First-principles data

gas-phase dissociation TeH(OEt) → TeH + OEt by B2GP-PLYP-D3(BJ)//ωB97X-D3(BJ) (remark: not checked against measurements; a structure keeps a stray imaginary mode) → bond dissociation energy at 0 K 2.02 eV
isolated Ir atom on free-standing monolayer h-BN with a tetravacancy (one N and its 3 neighbours removed) whose 6 rim sites are occupied by O by HSE06+rVV10 on r2SCAN+rVV10 geometries (remark: not checked against measurements; assumes that the spin changes freely) → barrier to cross the sheet from its landing position 0.89 eV